First-principles data

compound; symmetry; case; theory; electron work function [eV]
(100)-oriented UPTe surface; I4/mmm, no. 139; film thickness 8.0 Å; MS-B86bl; 4.76